Calculated properties

rVV10 run on Bi2S2Te (C2/m) (remark: doubtful: it relaxed to a cell whose proportions differ from the given one's by over 8%) finished: softest optical mode frequency at q = 0 (negative if unstable) = 42.59 cm^-1